We ran DFT-r2SCAN on an ordered alloy with Ti on 1 of 16 Si sites in Si in Fd-3m (Si15Ti (F-43m), uncharged cell, pure shear stress on (111) along [11-2], other stresses zero) and found that its bond length d of the most stretched Si–Si pair at a shear strain of 0% is 2.352 Å, its bond length d of the most stretched Si–Si pair at a shear strain of 1.4% is 2.355 Å, its bond length d of the most stretched Si–Si pair at a shear strain of 3.5% is 2.361 Å, its bond length d of the most stretched Si–Si pair at a shear strain of 7% is 2.372 Å, its bond length d of the most stretched Si–Si pair at a shear strain of 10.5% is 2.384 Å and its bond length d of the most stretched Si–Si pair at a shear strain of 14% is 2.397 Å.